Computed values

Cl substituting for Cu at the metastable form of the coincidence interface of Al-terminated θ-CuAl₂(001) with Ta-terminated WC-type TaN(0001), areal solute density 1/1.08 nm⁻², commensurate 3:15 surface cells, θ = 15°, ε(TaN) = 0.1%, -3.7% by PBEsol (remark: not checked against measurements; an idealized interface, with no sites tried inside the TaN; the clean interface may be only metastable; may depend strongly on the coverage; the solute relaxes over 1 Å off that site) → segregation energy from its most stable form, off the lattice sites beside an empty Cu site, in bulk CuAl2 (negative if bound) (most stable site) -1.89 eV
rutile titanium dioxide, Fe dopant on a Ti site (Fe_Ti), M_tot = 5 μ_B at q = -1, M_tot = 4 μ_B at q = -2 by HSE06 (remark: depends on the cell's size; the host also self-traps holes; such energies were too low in their lab check) → vertical emission energy for radiative hole capture at charge state -2 1.72 eV, vertical photoionisation energy for hole release from charge state -1 3.41 eV
gas-phase dissociation Zr(OMe)4(SMe2)⁻ → Zr(OMe)3(SMe2)⁻ (as loosely held pieces) + OCH3 by ωB97M-V//ωB97X-D3(BJ) (remark: not checked against measurements; more diffuse functions might bind the anion more; the ion is at best metastable) → energy of dissociation at 0 K 3.97 eV
OH-terminated α-cristobalite SiO₂(101) with 4.9 single Si-OH groups per nm², band of the O-H stretch of weakly hydrogen-bonded OH bonded to Si (the highest in wavenumber of 3 such; one mode per cell) at the reacting site after the step O-H* + HfI4 → O-HfI3* + HI, simulation cell of 1.6 nm² by r2SCAN+rVV10 (remark: not checked against measurements; the product may have lower forms) → infrared band strength per cell for out-of-plane polarisation 2.6 km/mol